Q: What does r2SCAN+rVV10 give for 3R-CuInO₂ (sheared by +3.38% between the [0001] and [11-20] axes)?
A: The strain energy Es is 0.848 meV/atom and the τ_shear is 0.597 GPa.